Computed values

Compound	Space group	Theory	Remark	Result
Ga3Hf4Lu2C3	Cmcm	r2SCAN	-	E_f -0.8 eV/atom
hexagonal BN (0001) on top of trigonal SrMg2N2 (10-11)	-	r²SCAN+rVV10	-	work of separation (WoS) 0.346 J/m²; shortest interfacial contact distance 2.85 Å; potential step due to the interface dipole -0.514 eV
CoTa3B5	P-62c	r2SCAN	-	computed bandgap 0.0 eV
Ga6ZnGeP8	P-42m	G0W0 with spin-orbit coupling	-	computed bandgap 1.8 eV
P63/mmc GaS(0001) on P-3m1 BaMg2Sb2(0001)	-	r²SCAN+rVV10	-	work of separation (WoS) 0.259 J/m²; shortest interfacial contact distance 3.04 Å; potential step due to the interface dipole -0.167 eV
cubic SrS (100)/cubic CsBr (100) junction	-	r²SCAN+rVV10 with HSE06 band edges	-	valence band offset ΔE_v (positive if lower in the substrate) 2.54 eV; conduction band offset ΔE_c (positive if lower in the substrate) 0.391 eV
trigonal CaI2 (0001) on top of orthorhombic ZrGeTe4 (010)	-	r²SCAN+rVV10	-	work of separation (WoS) 0.139 J/m²; shortest interfacial contact distance 3.83 Å; potential step due to the interface dipole -0.0888 eV
cubic BaMoO3 (100)/cubic RbF (100) Schottky contact	-	r²SCAN+rVV10 with HSE06 band edges	this method failed a lab check: a barrier's change between two metals on one substrate	E_c − E_F at the interface 1.12 eV; E_F − E_v at the interface 6.63 eV